Simulation summary

Calculations on the Si-decorated Σ5(001) twist GB in fcc-Al (number of solute atoms per unit GB area = 1.25 nm⁻²) with PBEsol (remark: the same calculation in r2SCAN missed its lab check) yield a segregation energy from its most stable site in bulk Al (negative if bound) (most stable site) of -0.20 eV.